K₃Sb [P6₃/mmc, hexagonal]
functional: LDA
GH: 7.64 GPa
Young's modulus E in the Hill approximation: 19.43 GPa
elastic stiffness coefficient c11: 27.93 GPa
elastic stiffness coefficient c12: 12.25 GPa
elastic stiffness coefficient c13: 4.07 GPa

Ag₂Ga₂TeSe₃ [Fmm2, orthorhombic]
functional: PBEsol
GH: 17.49 GPa
Young's modulus E in the Hill approximation: 47.52 GPa
ν (Hill average): 0.358
vL (polycrystal): 3.684 km/s
vt (polycrystal): 1.731 km/s
Debye temperature (elastic): 196.8 K